r2SCAN+rVV10 predicts that CaSnAs (P4/nmm) has an avg. Bader vol. (Ca) of 14.5 Å³, an avg. Bader vol. (Sn) of 29.1 Å³ and an avg. Bader vol. (As) of 36.6 Å³.